Simulation summary

Ti_Al-H complex near the a-Al2O3/a-InGaZnO4 interface, 1.3 Å into the a-Al2O3 from interface 1 / TASK (remark: one site in one model; the passivant doesn't stay bonded at the defect; its depth differs with its charge; the same calculation in HSE06 missed its lab check) / defect level (+2/+1) above E_V of a-InGaZnO4: 2.29 eV
complex of one oxygen vacancy and added NH near the boundary between an amorphous SiO2 film and the underlying amorphous InGaZnO4 (atomistic model 2), 2.3 Å into the a-InGaZnO4 from interface 1 / HSE06 (remark: one site in one model; the passivant doesn't stay bonded at the defect; the defect moves or rebonds away from this site; includes a wider rearrangement of the stack; an unsure charge correction; this method missed its lab check) / defect level (+6/+5) above E_V of a-InGaZnO4: 1.08 eV / defect level (+5/+2) above E_V of a-InGaZnO4: 1.56 eV / defect level (+5/0) above E_V of a-InGaZnO4: 1.57 eV
In on Hf's site near the interface of amorphous HfO2 on amorphous InGaZnO4, 1.5 Å into the amorphous HfO2 from interface 1, at a site bonded to 6 O / HSE06 (remark: one site in one model; includes a wider rearrangement of the stack; involves a charge at which the stack's own anions bond to each other; not converged with the cell's size; this method missed its lab check) / defect level (+1/-1) above E_V of a-InGaZnO4: 1.72 eV / E_CBM(a-InGaZnO4) − ε(+1/-1): 0.90 eV / defect level (+1/-1) above E_V of a-HfO2: 1.42 eV / E_CBM(a-HfO2) − ε(+1/-1): 4.14 eV